bixbyite In2O3 in Ia-3, Mg on In's site, on the In site with 6 O neighbours at a mean 2.19 Å, net spin 2 μB at charge +1 and 1 μB at charge 0 / HSE (remark: the same atoms are lower as another defect; the host also self-traps holes; from an extrapolated curve; such barriers missed their lab check, and real ones can be far lower) / hole capture barrier Eb (classical, CCD, initial charge state q = 0) 0.06 eV / Marcus-theory energy barrier to hole capture, initial charge 0 0.09 eV